Q: What does DFT (LDA) give for TaNb3As4 (C2)?
A: The formation energy referenced to the I41md phases of NbAs and TaAs is -1.262 meV atom⁻¹.